When Mg2Hf2Ti (I4/mmm) is calculated with HSE06, the formation energy is 0.03 eV/atom.
We ran HSE06 on cubic Sn1 V6 W1 (Pm-3, no. 200) and found that its formation energy is -0.07 eV/atom.
When orthorhombic ordered Hf0.5Zr0.25Ti0.25N (Cmmm, no. 65) is calculated with PBEsol, the volume is 11.0 Å³/atom.
When pyrochlore Lu2Ti2O7 is calculated with HSE06+BSE, the refractive index at 589 nm with excitons is 2.429.
When orthorhombic Al1 In3 La3 Mg2 Y3 (Imm2, no. 44) is calculated with MACE-MPA-0 (machine-learned potential) (remark: without LO-TO splitting), the highest zone-center phonon is 201 cm-1.
When tetragonal Cd1 Pb4 S5 (I4, no. 79) is calculated with MACE-MPA-0 (machine-learned potential), the formation energy is -0.52 eV/atom.
We ran PBEsol on tetragonal Mg1 Pd3 Sc2 (P4/mmm, no. 123) (pressure: 5 GPa) and found that its volume is 16.2 Å³/atom.
We ran PET-OMat-S (machine-learned potential) on rhombohedral Cr2 Se3 (R-3c, no. 167) (remark: without LO-TO splitting) and found that its highest zone-center phonon is 260 cm-1.